{"compound": "cubic InAl₃P₄ (indium aluminum phosphide)", "space_group": "P4̄3m, No. 215", "system": "Gd atom occupying an In lattice site, an ordered alloy", "method": "DD-RSH-CAM", "shortest Gd–P separation, defect charge 0 [Å]": 2.65, "off-center displacement of Gd (charge state 0) [Å]": 0.02}